Mg2PdAuAl (C2/c)
functional: r²SCAN
remark: doubtful
mixing enthalpy with respect to Immm Mg2Pd2Al and Immm Mg2Au2Al: -18.54 meV atom⁻¹